Computed values

Bi<sub>2</sub>RhCa(100) surface in P4/nmm, 9.0 Å slab by r²SCAN+SOC => work function 3.71 eV
Zn2InAl2 in I4/mmm, (100) surface, 7.9 Å film by BEEF-vdW => work function 4.47 eV
Ca5Ag in P4/mmm, (110) surface, 10.6 Å film by GGA-PBEsol => work function 2.83 eV
Sc2ZrO in P63/mmc, (11-20) surface, 7.9 Å film by GGA-PBEsol => work function 3.18 eV
Ag4In5, (100) film, about 10 Å thick by r²SCAN => work function 4.09 eV
Ni<sub>2</sub>Pt<sub>2</sub>CoSi<sub>4</sub>(11-20) surface in P3m1, 7.8 Å slab by r²SCAN+rVV10 => work function 5.03 eV
Zr2Pd3NiAl2 in P3m1, (11-20) surface, 4.2 Å film by HISS => work function 4.31 eV
Ta<sub>4</sub>C<sub>2</sub>N(11-20) surface in R-3m, 4.7 Å slab by GGA-PBEsol => work function 3.83 eV